DFT results

Task: estimate the DFT-HSE06 result for a neutral vacant Mn site (VMn) in a sheet of GeI$_{6}$Mn$_{2}$ (periodic cell with 36 atoms) (remark: not the ground state).
Answer: ionization potential 6.20 eV

Q: What does r²SCAN+D4 give for the (100) surface of Br$_{2}$CuLi$_{4}$N (No. 71) (d$_{slab}$ = 3.6 Å)?
A: The ionization potential is 4.59 eV.

Q: What does r²SCAN+rVV10 give for the (010) surface of HgZn3STe3 (Amm2) (8.5 Å film)?
A: The ionization potential is 5.38 eV.

Q: What does HISS give for a sheet of ThOHCl (R-3m) (3 layers)?
A: The ionization potential is 9.21 eV.

Task: estimate the LDA+U result for the (11-20) surface of KUF6 (R-3) (7.7 Å film).
Answer: ionization potential 9.13 eV

Q: What does HSE12 give for the (001) surface of LiInSi2O6 (C2/c) (10.1 Å film)?
A: The ionization potential is 7.39 eV.

Task: estimate the mBEEF result for the (100) surface of AlN$_{7}$Sc$_{6}$ (No. 12) (d$_{slab}$ = 9.8 Å).
Answer: ionization potential 3.82 eV

Q: What does DFT (LDA) give for the (11-20) surface of Al$_{2}$GaN$_{2}$P (No. 156) (d$_{slab}$ = 10.0 Å)?
A: The ionization potential is 4.68 eV.

Q: What does r²SCAN+D3(BJ) give for a nanosheet of Hf$_{3}$S$_{3}$Se$_{2}$Te (No. 8) (2-layer-thick film) (remark: doubtful)?
A: The ionization potential is 5.26 eV.

Q: What does BEEF-vdW give for a nanosheet of S$_{4}$Se$_{2}$Sn$_{2}$Zr (No. 12) (2-layer-thick film)?
A: The ionization potential is 6.59 eV.

Task: estimate the DFT-HSE06 result for the (010) surface of Mg$_{2}$S$_{4}$SeZn$_{3}$ (No. 8) (d$_{slab}$ = 3.9 Å).
Answer: ionization potential 6.99 eV

Task: estimate the DFT-PBEsol result for the (010) surface of F$_{4}$LiMn (No. 14) (d$_{slab}$ = 7.0 Å).
Answer: ionization potential 6.85 eV

Task: estimate the DFT-HSE06 result for a neutral vacant Te site (VTe) in a sheet of HfS$_{2}$Te$_{2}$Zr (periodic cell with 36 atoms) (remark: doubtful).
Answer: ionization potential 4.89 eV

Task: estimate the MS-B86bl result for the (10-11) surface of Ag$_{2}$CaLi$_{2}$P$_{2}$ (No. 166) (d$_{slab}$ = 10.9 Å).
Answer: ionization potential 3.44 eV

Task: estimate the r²SCAN+D3(BJ)-ATM result for the (001) surface of Sr5O4 (I4/m) (10.4 Å film).
Answer: ionization potential 2.28 eV

Task: estimate the DFT-PBEsol result for a nanosheet of BaC$_{2}$F$_{2}$O$_{6}$Pb$_{2}$ (No. 166) (1 layer thick).
Answer: ionization potential 5.20 eV

Task: estimate the DFT (LDA) result for the (100) surface of Ga$_{4}$GeSb$_{2}$Te (No. 121) (d$_{slab}$ = 6.0 Å).
Answer: ionization potential 4.78 eV

Q: What does r²SCAN+D3(BJ)-ATM give for the (100) surface of Al$_{2}$As$_{6}$Ga$_{3}$In (No. 5) (d$_{slab}$ = 6.1 Å)?
A: The ionization potential is 5.42 eV.

Task: estimate the WC result for the (010) surface of KNaTl2O2 (Cm) (3.5 Å film).
Answer: ionization potential 3.05 eV

Task: estimate the HSE12s+SOC result for the (100) surface of AsBa$_{2}$GaSn (No. 11) (d$_{slab}$ = 22.6 Å).
Answer: ionization potential 3.03 eV

Task: estimate the optB88-vdW result for the (010) surface of strontium disulfide (No. 15) (d$_{slab}$ = 4.5 Å).
Answer: ionization potential 4.96 eV

Task: estimate the DFT-r2SCAN result for a nanosheet of Cl$_{4}$NaOTa.
Answer: ionization potential 8.27 eV

Q: What does HSE06+D3 give for a nanosheet of Se$_{2}$Te (No. 166) (3-layer-thick film)?
A: The ionization potential is 5.82 eV.

Task: estimate the r²SCAN+rVV10 result for a nanosheet of GaIn$_{3}$Se$_{3}$Te (No. 6) (2-layer-thick film) (remark: doubtful).
Answer: ionization potential 5.41 eV